DFT results

With r²SCAN, we obtain for indium-doped germanium (Fd-3m) with a substitutional dopant concentration of 8.1×10²⁰ cm⁻³ (1.85 at.%) (neutral dopants on a regular lattice, r2SCAN cell of the dopant-free crystal, SOC off, L valley used for the CBM) (remark: not checked against measurements) a distance of E_F below the VB edge of 0.358 eV and a conduction band edge energy measured from the Fermi level of 0.702 eV.
With r²SCAN, we obtain for interstitial H in Ir in Fm-3m (108-site supercell) a QTAIM atomic charge q(H) of 0.01 e, a shortest H-Ir interatomic distance of 1.93 Å, a coordination number of H of 6, an Ω_rel of 2.6 Å3 and an isotropic part of the elastic dipole tensor of 6.1 eV.
With r2SCAN+rVV10, we obtain for the reaction Al-O + H2O → Al-OH + H-O of one molecule with one Al-O bond in amorphous phase of Al2SiO5 (single representative site, r(Al–O) = 1.87 Å, 5 O on the attacked Al, 4 Al on the leaving O, angles to the bond 84°/123°/138°) (remark: a learned potential made the glass; other bonds change too) a zero-point energy correction to the pre-reaction complex energy (relative to the free gas and the empty glass) of 0.16 eV and a zero-point energy correction to the reaction energy (relative to the free gas and the empty glass) of 0.18 eV.
With rev-vdW-DF2//r2SCAN+rVV10, we obtain for the etch step (*NH)2(*O)Si(OH) + H2O(g) → (*NH)(*O)Si(OH)2 + *NH2 (H2O breaking the Si-N back bond) on a-Si2N2O with coverages of 1.7 nm⁻² for NH2, 3.4 nm⁻² for OH and 3.4 nm⁻² for NH (Si site with initial bond lengths Si-O 1.62, 1.66 Å and Si-N 1.70, 1.73 Å, breaking the 1.73 Å bond, 1.18 nm² cell) (remark: not checked against measurements; one patch of a glass that a learned potential made; one site of one small amorphous model; the surface is metastable, as it has a lower form) a ΔE_ads prior to reaction (< 0 when bound) of -0.68 eV and an E(product) − E(separated reactants) at the best site found of -0.85 eV.
Calculations on a stack of amorphous Al2O3 between W(110) electrodes (interface 1) with HSE (remark: one small model of the interface; this method failed its lab check on electron barriers) yield a p-type Schottky barrier height (Fermi level to oxide VBM) of 3.97 eV.
Calculations on an isolated K⁰–Bi⁰ atom pair (most stable electronic state found, E = 0 for the dissociated atoms) with scalar-relativistic ωB97M-V (remark: not checked against measurements; lacks spin-orbit coupling, which matters here) yield a two-body interaction energy at 1.1 Å separation of 136.9 eV, a two-body interaction energy at 1.2 Å separation of 94.54 eV, a two-body interaction energy at 1.3 Å separation of 65.59 eV, a two-body interaction energy at 1.4 Å separation of 45.55 eV, a two-body interaction energy at 1.5 Å separation of 31.66 eV and a two-body interaction energy at 1.6 Å separation of 22.05 eV.
Calculations on an In atom (bonded to 6 O; 3.93 Å from the defect) at an O vacancy (charge 0; the missing O was bonded to 4 In; nearest metals In at 1.6 Å, In at 2.0 Å, In at 2.2 Å, In at 2.6 Å and Ga at 3.7 Å) in a-In–Ga–Zn–O with cation ratio In:Ga:Zn = 4:1:1 with LAK on r2SCAN geometries (remark: such values missed their lab check, which had only other elements; a learned potential made the glass; it may ionize in a larger cell) yield a ¹¹⁵In nuclear quadrupole coupling constant (C_Q) of 289 MHz.
With RPBE//r2SCAN+rVV10, we obtain for the removal of one surface atom as AlF3(g) on initially bare NiAl(110), after adsorbing 8.7 F per nm² (0.92 nm² cell) (remark: not checked against measurements; a rebuilt layer, which a real surface needn't reach; an upper bound) an energy required for removal at the least strongly held site found, any ligands being taken from the surface of 2.77 eV.